{"formula": "ScAgSe2", "sg": "C2/m", "xc": "r2SCAN", "mean bond length between the Se site and its 5 nearest neighbours [angstrom]": 2.782}